Simulation summary

the gas-phase dissociative electron attachment e⁻ + IrH(PF3)3 → IrH(PF3)2⁻ + PF3
functional: PBE0-D3(BJ)//ωB97X-D3(BJ)
remark: not checked against measurements
thermodynamic threshold energy at 0 K: 0.14 eV

bare Cu(111) surface relative to amorphous SiO2 with 4.1 OH nm⁻², initial uptake of (cyclopentadienyl)trimethoxohafnium after the inhibitor (dimethylamino)trimethylsilane (100 Pa; a full layer wherever it stays), precursor at 10 Pa
functional: transition-state theory on optB88-vdW//r2SCAN+rVV10 (no better than guessing on published processes)
remark: r2SCAN+rVV10 missed its lab check on sticking probabilities; first steps on ideal surfaces, not a film's selectivity; one patch of a glass that a learned potential made; the limits are for a further step that takes 1 s or no time; the slab has a lower form; this approach missed its lab check on selectivity; uptake on SiO2 is rough
lower limit of the common logarithm of the Cu(111)-to-SiO2 uptake-rate ratio at 150 °C: 11.4
lower limit of the common logarithm of the Cu(111)-to-SiO2 uptake-rate ratio at 250 °C: 7.6
upper limit of the common logarithm of the uptake rate on Cu(111) divided by that on SiO2, 150 °C: 13.0
upper limit of the common logarithm of the uptake rate on Cu(111) divided by that on SiO2, 250 °C: 11.1

gas-phase reaction Ge(NMe2)3(OiPr) → Ge(NMe2)3 + OiPr
functional: CCSD(T)//PBE0-D3(BJ)
remark: not checked against measurements
bond strength as the dissociation enthalpy at T = 298 K: 397.6 kJ/mol

a-In-Zn-O (cation ratio In:Zn = 1:5), Zn atom (bonded to 4 O at 1.93 to 2.05 Å) (the 3rd highest in coupling of 3 such), defect-free, quenched sample 2
functional: r2SCAN with semicore states
remark: such values missed their lab check; a learned potential made the glass
nuclear quadrupole coupling constant C_Q of ⁶⁷Zn: -17.6 MHz

the reaction ring-C6* → chain-C6* on Al-terminated Al3Ta(110), chain-C6: a chain of bare carbon atoms, ring-C6: a ring of bare carbon atoms
functional: rev-vdW-DF2
remark: not checked against measurements
ΔE_rxn (species adsorbed separately): -0.74 eV

LiNbO3-type LiTaO3, lithium-site molybdenum
functional: r2SCAN
nearest-neighbour distance dNN of Mo (neighbour: O), charge +5: 1.83 Å
Mo dopant offset from the lattice site at q = +5: 0.11 Å
nearest-neighbour distance dNN of Mo (neighbour: O), charge +4: 1.82 Å
Mo dopant offset from the lattice site at q = +4: 0.14 Å
nearest-neighbour distance dNN of Mo (neighbour: O), charge +3: 1.94 Å
Mo dopant offset from the lattice site at q = +3: 0.16 Å

Cu (Fm-3m), H-P pair (interstitial H and P on Cu's site), 108-site supercell, 4.01 Å apart, sharing 1 host neighbour, H beside 6 Cu
functional: PBEsol on rescaled r2SCAN geometries
remark: not checked against measurements
binding energy Eb (positive values indicate an attractive interaction): -0.018 eV

GaN capped with SiO2 on its polar surfaces, Ga atom (bonded to 3 N at 1.97 to 2.10 Å and 1 Ga at 2.67 Å; 1.8 Å from the defect's centre; 5.8 Å into the GaN from the interface at the Ga face (0001) of GaN) at an N vacancy (charge -1; 5.9 Å into the GaN from the interface at the N face (000-1) of GaN) in a stack
functional: HSE06 ΔSCF
remark: atoms' shifts narrowly missed their lab check; one small model of the interface
Ga 2p binding energy shift referenced to the average in the interior of defect-free GaN: -0.79 eV

Au (Fm-3m), free-standing 1.75 nm thick (110) film, 12 atomic layers, 300 K, current along [1-10]
functional: r2SCAN
remark: not checked against measurements
Sharvin conductance per unit width with EF shifted by -0.2 eV: 19.7 G₀/nm
Sharvin conductance per unit width with EF shifted by -0.1 eV: 20.0 G₀/nm
Sharvin conductance per unit width with EF shifted by +0.1 eV: 20.8 G₀/nm
Sharvin conductance per unit width with EF shifted by +0.2 eV: 20.9 G₀/nm

clean (110) facet of W, butanethiol adsorbed, 1.13 nm² cell
functional: transition-state theory on optB88-vdW//r2SCAN+rVV10
remark: not checked against measurements
Ea(molecular desorption, 250 °C) in the Arrhenius rate law: 1.75 eV
log10 of the first-order rate constant for molecular desorption in s⁻¹ at 150 °C: -2.5
log10 of the first-order rate constant for molecular desorption in s⁻¹ at 250 °C: 1.5
log10 of the first-order rate constant for molecular desorption in s⁻¹ at 350 °C: 4.2
log10 of the first-order rate constant for molecular desorption in s⁻¹ at 450 °C: 6.1

the reaction Ir(hfac)(CO)2* → Ir(CO)2* + hfac* on Ir(111), hfac: hexafluoroacetylacetonate
functional: harmonic transition-state theory on optB88-vdW//rev-vdW-DF2
remark: the same calculation in rev-vdW-DF2 missed its lab check on barriers; DFT didn't follow the whole path
base-10 logarithm of the forward reaction rate constant in s⁻¹ at 200 °C: 3.9
base-10 logarithm of the forward reaction rate constant in s⁻¹ at 300 °C: 5.6
base-10 logarithm of the forward reaction rate constant in s⁻¹ at 400 °C: 6.7
base-10 logarithm of the per-site reverse rate constant in s⁻¹ at 300 °C and unit coverages: 6.0
reactive sticking coefficient at 300 °C (log10): 0.0

amorphous WO3 surface bearing 4.1 OH groups per square nanometer, a model of the native oxide on W metal, MoCl5 adsorbed on a full inhibitor layer of butanethiol (bound by BuSH + OH* → C4H9S* + H2O; 4.1 per nm²), less one molecule per cell,, 1.46 nm² cell
functional: HSE06-D3(BJ)//r2SCAN+rVV10
remark: not checked against measurements; includes a rearrangement of the surface; one patch of a glass that a learned potential made
adsorption energy for molecular (undissociated) adsorption, negative if favourable: -1.53 eV